Computed values

Q: What does HSE give for the point defect Hg(Al) in PtPdAl (space group Pnma, #62) (1 out of 8)?
A: The substitution energy is 2.79 eV.

Task: estimate the MACE-MPA-0 (machine-learned potential) result for Ta substituting for Sc (14-fold site) in Sc4PtPd2Zn (space group R-3m) (1 in 16).
Answer: substitution energy 1.77 eV

Q: What does MS-B86bl give for the point defect Cr(Pd) in pyrite-type PdN2 (1 out of 16) (remark: doubtful: it includes the strain energy of another functional's geometry)?
A: The substitution energy is -1.49 eV.

Q: What does rev-vdW-DF2 give for the point defect Cd(Cu) in RbCuTe3 (space group C2/c, #15) (1 out of 6) (remark: doubtful: it includes the strain energy of another functional's geometry)?
A: The substitution energy is -0.31 eV.

Task: estimate the OFR2 result for Al substituting for Zn in Ni6Zn2C (space group Fm-3m) (1 in 8) (remark: doubtful: it includes the strain energy of another functional's geometry).
Answer: substitution energy -0.97 eV

Task: estimate the PET-OMat-S (machine-learned potential) result for the point defect Cd(Au) in Y4AuCu2Zn (space group R-3m, #166) (1 out of 4).
Answer: substitution energy 1.28 eV

Task: estimate the HSE result for Ba substituting for Sr (8-fold site) in Sr2B2S5 (space group P1) (1 in 8).
Answer: substitution energy -0.09 eV

Task: estimate the DFT-LDA result for Ga substituting for In in PtIn2 (space group Fm-3m) (1 in 16) (remark: doubtful: it includes the strain energy of another functional's geometry).
Answer: substitution energy 0.10 eV

Q: What does PET-OMAD-S (machine-learned potential) give for the point defect Hg(Zn) in La2Ir4ZnGe3 (space group P-4m2, #115) (1 out of 4)?
A: The substitution energy is 0.98 eV.

Q: What does HSE give for the point defect Hf(Ti) (next to 8 Ir and 4 Ti) in Ti5MnIr6 (space group P2/m, #10) (1 out of 10) (remark: not the ground state; doubtful: it includes the strain energy of another functional's geometry)?
A: The substitution energy is 0.04 eV.

Q: What does r2SCAN+D3(BJ) give for the point defect Te(Se) (site 2 of 4) in 4Hc-TaSe2 (space group P63mc, #186) (1 out of 24)?
A: The substitution energy is 0.86 eV.

Task: estimate the r²SCAN result for the point defect Cs(Ba) (4-fold site) in palmierite-type Ba3Nb2O8 (space group R-3m, #166) (1 out of 6).
Answer: substitution energy 5.78 eV

Q: What does GGA-PBEsol give for Co substituting for Ni (12-fold site) in LaNi6Cu6 (space group C2/m) (1 in 12)?
A: The substitution energy is 0.59 eV.

Task: estimate the r2SCAN+D3(BJ)-ATM result for the point defect Sn(As) in RbK2Cu3As2 (space group R-3m, #166) (1 out of 8).
Answer: substitution energy 2.19 eV

Q: What does HSE give for the point defect Ga(Sn) (next to 4 Ge) in Si3Ge2Sn (space group Cm, #8) (1 out of 6) (remark: doubtful: it includes the strain energy of another functional's geometry)?
A: The substitution energy is -0.02 eV.

Q: What does PET-OMat-S (machine-learned potential) give for the point defect Pb(Zr) in Hf3Zr2CN4 (space group C2/m, #12) (1 out of 6)?
A: The substitution energy is 6.99 eV.

Task: estimate the r2SCAN+rVV10 result for the point defect Au(Pd) in L12 Pd3Sn (space group Pm-3m, #221) (1 out of 24).
Answer: substitution energy 0.38 eV

Q: What does HSE give for Ge substituting for Si in LiGaSi2O6 (space group C2/c) (1 in 8)?
A: The substitution energy is 3.78 eV.

Task: estimate the r2SCAN+D3(BJ) result for the point defect As(Te) (site 1 of 2) in In4Te2SeS (space group R3m, #160) (1 out of 8).
Answer: substitution energy 1.22 eV

Task: estimate the GGA-PBEsol result for the point defect Ru(Fe) in FePt6Cu (space group P4/mmm, #123) (1 out of 4).
Answer: substitution energy 0.88 eV

Task: estimate the r2SCAN+rVV10 result for Cr substituting for Pt in Sr3CuPtO6 (space group C2/c) (1 in 4) (remark: not the ground state; doubtful: it includes the strain energy of another functional's geometry).
Answer: substitution energy -4.09 eV

Q: What does GGA-PBEsol give for the point defect As(N) in Ba2PdCuN (space group P4/mmm, #123) (1 out of 6)?
A: The substitution energy is 0.75 eV.

Task: estimate the optB86b-vdW result for Ta substituting for Zr (8-fold site) in Zr5NiSb3 (space group P63/mcm) (1 in 20) (remark: doubtful: it includes the strain energy of another functional's geometry).
Answer: substitution energy 1.24 eV

Task: estimate the GGA-PBEsol result for the point defect Ga(In) (site 1 of 4) in In2AlAs3 (space group P1, #1) (1 out of 12).
Answer: substitution energy -0.26 eV

Q: What does DFT-LDA give for the point defect Se(O) (site 2 of 2) in ScAlO3 perovskite (1 out of 24) (remark: doubtful: it includes the strain energy of another functional's geometry)?
A: The substitution energy is 8.01 eV.

Task: estimate the HSE result for Te substituting for Ti in baddeleyite-type TiO2 (space group P21/c) (1 in 16) (remark: doubtful: two programs disagree under PBEsol).
Answer: substitution energy 8.18 eV

Q: What does r2SCAN+SOC give for Pd substituting for Pt in Pt2In3 (space group P-3m1) (1 in 18) (remark: doubtful: it includes the strain energy of another functional's geometry)?
A: The substitution energy is 0.01 eV.

Q: What does vdW-DF give for the point defect Ag(Ni) (6-fold site) in La3Ni7Cu2 (space group C2/m, #12) (1 out of 21) (remark: doubtful: it includes the strain energy of another functional's geometry)?
A: The substitution energy is 0.67 eV.

Task: estimate the GGA-PBEsol result for the point defect Si(P) in CsNaCuP (space group P21/m, #11) (1 out of 8).
Answer: substitution energy 2.04 eV

Q: What does PET-OMAD-S+D3(BJ) (machine-learned potential) give for P substituting for Te (site 1 of 2) in Y8CuAs3Te4 (space group R-3m) (1 in 8)?
A: The substitution energy is -0.15 eV.

Q: What does rev-vdW-DF2 give for the point defect Pt(Ag) in La6AgGa (space group C2/m, #12) (1 out of 4) (remark: doubtful: it includes the strain energy of another functional's geometry)?
A: The substitution energy is -1.30 eV.

Q: What does PET-OMat-S+D3(BJ) (machine-learned potential) give for the point defect Cd(Al) (site 2 of 2) in GaAl3N4 (space group P-4m2, #115) (1 out of 24)?
A: The substitution energy is 5.21 eV.